{"formula": "Sr3Ag2Sb4", "sg": "C2/m", "xc": "r2SCAN+rVV10", "enthalpy of formation [eV atom⁻¹]": -0.8}
{"formula": "ScZr₂Se", "sg": "No. 63", "xc": "DFT-r2SCAN", "enthalpy of formation [eV atom⁻¹]": -0.8}
{"formula": "SrAu₁₀Al₂", "sg": "No. 69", "xc": "DFT-r2SCAN", "enthalpy of formation [eV atom⁻¹]": -0.4}
{"formula": "Ca2EuSbO6", "sg": "Pc", "xc": "DFT-r2SCAN", "enthalpy of formation [eV atom⁻¹]": -2.8}
{"formula": "Y3Ir2PdSn3", "sg": "P-62m", "xc": "DFT-r2SCAN", "enthalpy of formation [eV atom⁻¹]": -0.9}
{"formula": "CsAg2ZrCl8", "sg": "P-1", "xc": "r2SCAN+rVV10", "enthalpy of formation [eV atom⁻¹]": -1.5}
{"formula": "Rb₂SrNiF₆", "sg": "No. 225", "xc": "r2SCAN+U", "enthalpy of formation [eV atom⁻¹]": -3.2}
{"formula": "Zr10IrSb5", "sg": "I422", "xc": "DFT-r2SCAN", "enthalpy of formation [eV atom⁻¹]": -0.8}
{"formula": "RhPt₃Cu", "sg": "No. 11", "xc": "DFT-r2SCAN", "enthalpy of formation [eV atom⁻¹]": 0.0}
{"formula": "BaHgCdBr₆", "sg": "No. 149", "xc": "r2SCAN+rVV10", "enthalpy of formation [eV atom⁻¹]": -1.3}
{"formula": "Cs₂RbCr₂Cl₇", "sg": "No. 139", "xc": "r2SCAN+U+rVV10", "enthalpy of formation [eV atom⁻¹]": -1.9}
{"formula": "SrCu₂Ga", "sg": "No. 166", "xc": "DFT-r2SCAN", "enthalpy of formation [eV atom⁻¹]": -0.3}
{"formula": "CsCd₂InCl₆", "sg": "No. 63", "xc": "r2SCAN+rVV10", "enthalpy of formation [eV atom⁻¹]": -1.5}
{"formula": "CaMgF₄", "sg": "No. 36", "xc": "DFT-r2SCAN", "enthalpy of formation [eV atom⁻¹]": -4.0}
{"formula": "AsOCl", "sg": "P21/c", "xc": "r2SCAN+rVV10", "enthalpy of formation [eV atom⁻¹]": -1.1}
{"formula": "C10H24CuN4O14", "sg": "P-1", "xc": "r2SCAN+rVV10", "enthalpy of formation [eV atom⁻¹]": -0.7}
{"formula": "YScSe₃", "sg": "No. 44", "xc": "r2SCAN+rVV10", "enthalpy of formation [eV atom⁻¹]": -2.0}
{"formula": "La₂GaAl₇", "sg": "No. 115", "xc": "DFT-r2SCAN", "enthalpy of formation [eV atom⁻¹]": -0.4}
{"formula": "LaZr₈", "sg": "No. 139", "xc": "DFT-r2SCAN", "enthalpy of formation [eV atom⁻¹]": 0.1}
{"formula": "TmHfF₇", "sg": "No. 4", "xc": "DFT-r2SCAN", "enthalpy of formation [eV atom⁻¹]": -4.3}
{"formula": "C₂₀H₈NiS₁₂", "sg": "No. 2", "xc": "r2SCAN+rVV10", "enthalpy of formation [eV atom⁻¹]": 0.1}
{"formula": "Fr₂GdF₆", "sg": "No. 189", "xc": "DFT-r2SCAN", "enthalpy of formation [eV atom⁻¹]": -3.2}
{"formula": "Ca₂Pd₃Ge₄Si", "sg": "No. 115", "xc": "DFT-r2SCAN", "enthalpy of formation [eV atom⁻¹]": -0.6}
{"formula": "Tl2ZnBr4", "sg": "P21/m", "xc": "r2SCAN+rVV10", "enthalpy of formation [eV atom⁻¹]": -1.0}
{"formula": "IrCuGa2", "sg": "Cmme", "xc": "DFT-r2SCAN", "enthalpy of formation [eV atom⁻¹]": -0.4}
{"formula": "GaVO4", "sg": "I-4", "xc": "DFT-r2SCAN", "enthalpy of formation [eV atom⁻¹]": -2.3}
{"formula": "C₁₀H₁₀AuN₂O₂S₈", "sg": "No. 14", "xc": "r2SCAN+rVV10", "enthalpy of formation [eV atom⁻¹]": -0.1}
{"formula": "C12H20Cl8N2Ni3O2", "sg": "P-1", "xc": "r2SCAN+rVV10", "enthalpy of formation [eV atom⁻¹]": -0.5}
{"formula": "Rb₂BaPa₂O₇", "sg": "No. 139", "xc": "DFT-r2SCAN", "enthalpy of formation [eV atom⁻¹]": -3.3}
{"formula": "YNb₂O₅N", "sg": "No. 1", "xc": "DFT-r2SCAN", "enthalpy of formation [eV atom⁻¹]": -2.9}
{"formula": "RuCuZnAl", "sg": "No. 47", "xc": "DFT-r2SCAN", "enthalpy of formation [eV atom⁻¹]": -0.4}
{"formula": "ZnCrSnS4", "sg": "Imma", "xc": "DFT-r2SCAN", "enthalpy of formation [eV atom⁻¹]": -0.8}